## ZnAlAsTe (#31)
HSE06 with spin-orbit coupling results
HSE06+SOC band gap: 2.03 eV
HSE06 valence-band split-off energy: 0.660 eV
spin splitting at the top of the valence band with the HSE06 hybrid functional: 1 meV
Rashba spin-orbit coupling parameter at the top of the valence band in HSE06: 0.17 eV Å
single-axis spin fraction at the valence band edge in HSE06: 100 %
overall weight of one spin axis in the VB-edge spin texture with the HSE06 hybrid functional: 100 %

## dithallium tritelluride (#15)
HSE06 with spin-orbit coupling results
HSE06+SOC band gap: 0.68 eV
spin splitting at the top of the valence band with the HSE06 hybrid functional: 0.000 meV
Rashba spin-orbit coupling parameter at the top of the valence band in HSE06: 0.00 eV Å
conduction-band-edge spin splitting calculated with HSE06: 0.000 meV
Rashba parameter at the conduction band minimum (HSE06): 0.00 eV Å
valley splitting Δ_v of the valence band edge at the HSE06 level: 0.000 meV
measured: band gap 0.7 eV

## LiSrN (P42/mmc)
HSE06 with spin-orbit coupling results
HSE06+SOC band gap: 1.14 eV
spin splitting at the top of the valence band with the HSE06 hybrid functional: 0.000 meV
Rashba spin-orbit coupling parameter at the top of the valence band in HSE06: 0.00 eV Å
conduction-band-edge spin splitting calculated with HSE06: 0.000 meV
Rashba parameter at the conduction band minimum (HSE06): 0.00 eV Å
valley splitting Δ_v of the valence band edge at the HSE06 level: 0.000 meV

## CuNbO3 (#12)
HSE06 with spin-orbit coupling results
HSE06+SOC band gap: 2.27 eV
spin splitting at the top of the valence band with the HSE06 hybrid functional: 0.000 meV
Rashba spin-orbit coupling parameter at the top of the valence band in HSE06: 0.00 eV Å
conduction-band-edge spin splitting calculated with HSE06: 0.000 meV
Rashba parameter at the conduction band minimum (HSE06): 0.00 eV Å
valley splitting Δ_v of the valence band edge at the HSE06 level: 0.000 meV
measured: band gap 2.0 eV (approximate value)

## CsTlCl2 (#225)
HSE06 with spin-orbit coupling results
HSE06+SOC band gap: 4.58 eV
spin splitting at the top of the valence band with the HSE06 hybrid functional: 0.000 meV
Rashba spin-orbit coupling parameter at the top of the valence band in HSE06: 0.00 eV Å
conduction-band-edge spin splitting calculated with HSE06: 0.000 meV
Rashba parameter at the conduction band minimum (HSE06): 0.00 eV Å
valley splitting Δ_v of the valence band edge at the HSE06 level: 0.000 meV